Simulation summary

| Formula | Symmetry | System | Functional | Remark | Result |
|---|---|---|---|---|---|
| Pt4AlGa3Ge4 | #215 | under uniaxial strain of -2% in the [001] direction | CHGNet 0.3.0 (machine-learned potential) | without LO-TO splitting | highest phonon wavenumber at q = 0 (without LO–TO splitting) 166 cm⁻¹ |
| Ti2MoNi | Fm-3m | on the lattice of Ti2MoAl | DFT (PBEsol) | - | density of states within about 0.2 eV of the Fermi energy 0.591 states/eV per atom; ⟨v_F⟩ 3.117 10⁵ m/s; maximum local spin moment 0.000 μ_B |
| Ca2PF | Pmmn | +3% biaxial strain in the (001) plane | r2SCANh | - | cell volume per atom 22 Å³ per atom |
| CuNb3O8 | #15 | - | r2SCAN+D3(BJ) | - | CBM effective mass 1.42 m_0 |
| NbNi4 | #87 | lattice parameters set to NbPt4 values | r2SCAN meta-GGA | - | lowest ω_opt(Γ) (< 0 if imaginary) -67.46 cm⁻¹ |
| RhAl3 | #15 | - | r2SCAN meta-GGA | - | cell volume per atom 15 Å³ per atom |
| Cu3Al | #123 | - | WC | - | density of states within about 0.4 eV of the Fermi energy 0.290 states/eV per atom |
| Ti3RuAg4 | #123 | lattice parameters set to Ti3RuPd4 values | OFR2 | - | magnetic moment 0.1 Bohr magnetons per atom |
| Cd2Sn2AsSb3 | #5 | under uniaxial strain of +3% in the [100] direction | GAM | - | lowest ω_opt(Γ) (< 0 if imaginary) 38.96 cm⁻¹ |
| HgZn3Se2Te2 | #8 | - | DFT (PBEsol) | - | E_form -0.4 eV per atom |
| TiAu2Cu | #99 | - | PBEsol+DMFT | - | largest persistent d-electron local moment in the paramagnet 0.567 μ_B; largest instantaneous d-shell magnetic moment 1.714 μ_B; m*/m_band 1.446 |
| Pb2CdS2Se | Cm | +1% biaxial strain in the (001) plane | HSE06 hybrid DFT | - | calculated bandgap energy 1.4 eV |